{"formula": "gas-phase protolysis Pt(CH3)CpI2 + HI → PtCpI3 + CH4", "xc": "PBE0-D3(BJ)//ωB97X-D3(BJ)", "remark": "the same calculation in ωB97M-V missed its lab check on transition metals' reaction enthalpies", "reaction enthalpy at 298 K [kJ/mol]": -82.8}
{"formula": "gas-phase abstraction Ru(acac)3 + H → Ru(CH3C(O)CHC(CH2)O)(acac)2 + H2", "case": "acac: acetylacetonate", "xc": "transition-state theory with Eckart tunneling on r2SCAN-D4//ωB97X-D3(BJ)", "remark": "not checked against measurements", "log10 of the rate constant in cm³ molecule⁻¹ s⁻¹ (100 °C, high-pressure limit)": -10.2, "log10 of the rate constant in cm³ molecule⁻¹ s⁻¹ (200 °C, high-pressure limit)": -10.3, "log10 of the rate constant in cm³ molecule⁻¹ s⁻¹ (300 °C, high-pressure limit)": -10.3, "log10 of the rate constant in cm³ molecule⁻¹ s⁻¹ (400 °C, high-pressure limit)": -10.3}
{"formula": "Hf0.5Zr0.5O2:La,W (12.5 and 6.25 cat%, respectively) in the monoclinic P21/c phase", "case": "fully relaxed, single Hf13Zr13La4W2O64 SQS", "xc": "HSE06 on r2SCAN+rVV10 geometries", "remark": "not checked against measurements; the monoclinic phase is strongly distorted", "energy relative to the polar Pca21 phase [meV per formula unit]": -56.6}
{"formula": "C-type lanthana", "case": "Sn_La defect, site 8a, first coordination shell 6 × O, average site–O distance 2.45 Å", "xc": "DD-RSH-CAM", "remark": "r2SCAN misplaces the host's 4f levels; the host's gap may be too wide; this method missed its lab check", "transition level above valence band (+1/-1) [eV]": 4.17, "transition level below conduction band (+1/-1) [eV]": 2.05, "transition level above valence band (-1/-3) [eV]": 5.53, "transition level below conduction band (-1/-3) [eV]": 0.68}